First-principles data

r2SCAN+rVV10 run on Pb₂Bi₂S₅ bilayer finished: out-of-plane interlayer force constant per unit area = 33.1 GPa/nm, shear stiffness Ks = 16.0 GPa/nm, interlayer gap between outermost atomic planes = 2.74 Å